We ran HSE06 on a neutral Ta_Mg center in tetragonal MgTaNbO₆ (P4̄2₁m, #113) (36-site supercell) (remark: doubtful) and found that its total spin magnetic moment of the cell is 3 Bohr magnetons.

When cubic PbSi₃Ge₄ (P4̄3m, #215) is calculated with PET-OMAD-S (machine-learned potential), the V/N is 23 Å3/atom.

When a sheet of CrI2 (Cmc21) (2 layers) is calculated with PBE+U, the largest on-site spin moment is 3.808 Bohr magnetons.

We ran r2SCAN+D3(BJ)-ATM on orthorhombic ZrHf₃O₈(100) (Cmmm, #65) (10.3 Å slab) (remark: doubtful: it includes the strain energy of another functional's geometry) and found that its specific surface energy is 1.5 J/m².

We ran PBEsol on the (110) surface of Pt2AgZn (P4/mmm) (8.1 Å film) and found that its density of states N(E) averaged over approximately EF ± 0.2 eV is 0.478 states/eV per atom.

We ran PBEsol on the (001) surface of PtPdTe4 (P21/c) (10.0 Å film) and found that its mean distance to the closest neighbouring atom is 2.677 Å, its height difference between the highest and lowest nuclei in the film is 8.367 Å and its minimum interatomic distance is 2.657 Å.

When Pb substituting for In (site 2 of 2) in InGa2N3 (P3m1) (1 in 6) is calculated with LDA (remark: doubtful), the total spin magnetic moment of the cell is 0.122 Bohr magnetons and the largest on-site spin moment is 0.042 Bohr magnetons.

We ran PBEsol on P substituting for As in AuCu2AsS4 (P-42m) (1 in 4) (remark: doubtful) and found that its density of states N(E) averaged over approximately EF ± 0.4 eV is 0.386 states/eV per atom.

We ran r2SCAN+D3(BJ) on a sheet of TiSnSe2Te2 (Pm) (1 layer) (remark: doubtful) and found that its E_vac − EF is 5.5 eV.

We ran PBEsol on monoclinic Al₃GaPAs₃ (Pm, #6) and found that its average distance from Al to its 4 nearest neighbors is 2.434 Å.

We ran PET-OMAD-S (machine-learned potential) on a neutral In vacancy in a sheet of GeIn2Te4 (28-atom cell, from the pure elements) and found that its E_form is 2.2 eV.

When a neutral Siᵢ center in fluorite-type cobalt disilicide (Fm3̄m, #225) (48-atom simulation cell, Co-rich chemical potentials) is calculated with PBE (remark: doubtful), the E_form is 1.9 eV.